| crystal | space group | system | method | remark | result | expt. |
|---|---|---|---|---|---|---|
| Ba2GeO4 (barium orthogermanate) | I4/mmm | ε = +2% along [001], all other strain components zero | DFT (PBEsol) | - | lowest optical phonon at the zone centre (negative if imaginary) 98.35 cm⁻¹ | - |
| LaPt3Al2 | P6/mmm | applied [0001]–[11-20] shear of +4.5% | vdW-DF-C09 | - | density of states within about 0.2 eV of the Fermi level 0.335 states/eV per atom; energy relative to the unstrained cell 7.957 meV/atom; shear stress 3.153 GPa | - |
| Ca2ScN3 | Immm | - | DFT (LDA) | doubtful: a missing or small moment may come from starting with too little spin, or none | density of states within about 0.2 eV of the Fermi level 0.947 states/eV per atom | - |
| SrCaOTe | P6_3mc | - | r2SCAN+D3(BJ)-ATM | - | lowest optical phonon at the zone centre (negative if imaginary) 47.11 cm⁻¹; mean electronic relative permittivity 4.344; long-wavelength refractive index (mean over directions) 2.084 | - |
| AlB2N3 | I-4m2 | - | HSE12 | - | calculated band gap 5.0 eV | - |
| In2Ga2SSe3 | Pm | -1% (001) biaxial strain | r2SCAN+D3(BJ) | - | longest distance from S to its first shell of neighbours 2.553 Å; strain normal to the (001) plane 0.638 % | - |
| Li2TaBiO6 | R3 | - | hybrid DFT (HSE06) | without LO-TO splitting | highest zone-center phonon 821 cm⁻¹ | - |
| ScHfNbO6 | P-31c | - | hybrid DFT (HSE06) | - | calculated band gap 4.7 eV | - |
| rutile vanadium dioxide | - | - | r2SCAN+SOC | - | density of states within about 0.2 eV of the Fermi level 0.442 states/eV per atom; largest spin moment on one atom 1.108 μB; largest orbital moment on one atom, in size 0.021 μB | - |
| SrPb2Te3 | P-3m1 | - | DFT (PBEsol) | - | formation energy -0.8 eV per atom | - |
| Mg2IrPtCu4 | I4/mmm | - | MS-B86bl | - | formation energy -0.2 eV per atom | - |
| Mo2CrMn3 | R-3m | - | MS-PBEl | - | density of states within about 0.2 eV of the Fermi level 1.329 states/eV per atom | - |
| body-centered tetragonal zinc oxide | - | - | LDA+U | - | static dielectric constant 8 | ZnO (hexagonal, P63mc): static permittivity 8.2 |
| InAl4N5 | Imm2 | - | PET-OMat-S (machine-learned potential) | - | formation energy -1.1 eV per atom | - |
| Ga4AlSbAs4 | R3m | - | MACE-MPA-0 (machine-learned potential) | without LO-TO splitting | highest zone-center phonon 325 cm⁻¹ | - |
| HgTe (mercury telluride) | P4_2/mnm | - | WC | doubtful: it includes the strain energy of another functional's geometry | formation energy -0.1 eV per atom | HgTe (cubic, F-43m): formation enthalpy -32.2 kJ/mol (298 K) |
| Mg4ZnS5 | R3m | - | vdW-DF2 | - | electron effective mass 0.25 electron masses | - |
| RbLi2BiBr6 | R-3 | - | DFT (PBEsol) | - | formation energy -1.4 eV per atom | - |
| BiTaO4 | Pnc2 | - | HSE06+BSE | - | binding energy of the lowest direct exciton 0.345 eV; energy of the lowest bright exciton 4.197 eV; refractive index at 589 nm with excitons 2.576 | - |
| AlIn3O4 | Amm2 | - | PBEsol+D3(BJ)-ATM | - | mean electronic relative permittivity 5.219; long-wavelength refractive index (mean over directions) 2.284 | - |
| Rh5Sb3 | Cmmm | - | hybrid DFT (HSE06) | - | calculated band gap 0.0 eV | - |
| Sr2HfTe4 | Pbam | - | DFT (r2SCAN) | - | density 5.804 g/cm³; mean distance to the nearest neighbour 3.008 Å; lattice constant a 8.238 Å; lattice constant b 13.50 Å; lattice constant c 4.447 Å; mean distance from the Te site to its first shell of neighbours 2.938 Å | - |
| Ge4SSe2Te | C2/m | - | DFT (PBEsol) | - | lowest optical phonon at the zone centre (negative if imaginary) -98.65 cm⁻¹ | - |
| Y2LiSn | P4/mmm | - | PET-OMAD-S (machine-learned potential) | without LO-TO splitting | highest zone-center phonon 340 cm⁻¹ | - |